Computed values

As1 Ge5 W3 [C2], using the Ta<sub>3</sub>Ge<sub>5</sub>As cell parameters
functional: r²SCAN
average nearest-neighbour interatomic distance: 2.651 Å
average of the 10 shortest interatomic distances from the W site: 2.796 Å

Au2 Cu1 [P4/nmm]
functional: PET-MAD-S 1.6 (machine-learned potential)
lowest zone-center optical phonon frequency (negative if imaginary): 43.78 1/cm

B19 TiPd, biaxial ε<sub>∥</sub> = -1.2%, (100) plane
functional: HSE
lowest zone-center optical phonon frequency (negative if imaginary): 81.76 1/cm

Au2 Rb2 Te4 Th1 [C2/m]
functional: GGA-PBEsol
remark: doubtful
volume per atom: 34.5 Å3/atom